| formula | space group | theory | formation energy per N atom by the RPA [eV] |
|---|---|---|---|
| LiVN2 | P41212 | derived from the RPA on formation and cohesion (on PBEsol's orbitals) | -1.48 |
| LiNbN2 | Pnma | derived from the RPA on formation and cohesion (on PBEsol's orbitals) | -1.85 |
| LaBN | Cmcm, orthorhombic | derived from the RPA on formation and cohesion (on PBEsol's orbitals) | -3.22 |
| NaLi5B2N4 | P-1, triclinic | derived from the RPA on formation and cohesion (on PBEsol's orbitals) | -2.50 |